Compound	System	Theory	Remark	Transition level above valence band of 4H-SiC (+1/0) [eV]	Transition level above valence band of 4H-SiC (0/-1) [eV]
vacant C site near the SiO2/4H-SiC interface, SiO2 on both polar faces	in 4H-SiC, 3.1 Å from interface 2 on the C face (000-1) facing SiO2, bonded to 4 Si	TASK	one site in one model; the carrier is trapped on other atoms nearby; the same calculation in HSE06 missed its lab check	0.70	2.39